{"formula": "InSr4Si", "sg": "C2/c, No. 15", "xc": "r2SCAN", "magnetic polarization J [T]": 0.010, "spin polarization at E_F [%]": -68}
{"formula": "Zn2Rh2La3Si4", "sg": "Immm, No. 71", "xc": "r2SCAN", "magnetic polarization J [T]": 0.023, "spin polarization at E_F [%]": 5}